KCuF2 [R-3m]; PBEsol; lowest zone-center optical phonon frequency (negative if imaginary) 123.2 cm-1